Simulation summary

Formula & Space group & System & Theory & Remark & E$_{f}$ [eV] \\
\hline
huntite-type YbAl$_{3}$B$_{4}$O$_{12}$ & - & neutral boron monovacancy (V$_{\mathrm{B}}$) (site 1 of 2), 40-atom cell, from the pure elements & HSE06 & doubtful: it includes the strain energy of another functional's geometry & 12.26 \\
ordered Ga$_{0.75}$Al$_{0.25}$As & No. 160 & neutral aluminum monovacancy (V$_{\mathrm{Al}}$) (site 1 of 2), 48-atom cell, from the pure elements & r2SCAN & doubtful & 4.33 \\
Rb$_{2}$KNbO$_{4}$ & I$\bar{4}$2m, No. 121 & neutral potassium-on-rubidium antisite defect, 40-atom cell, chemical potentials of the pure elements & HSE06 & doubtful: it includes the strain energy of another functional's geometry & -0.14 \\
Zr$_{5}$TiN$_{6}$ & No. 164 & neutral nitrogen monovacancy (V$_{\mathrm{N}}$) (site 1 of 3), 36-atom cell, from the pure elements & PET-OMAD-S (machine-learned potential) & - & 3.16 \\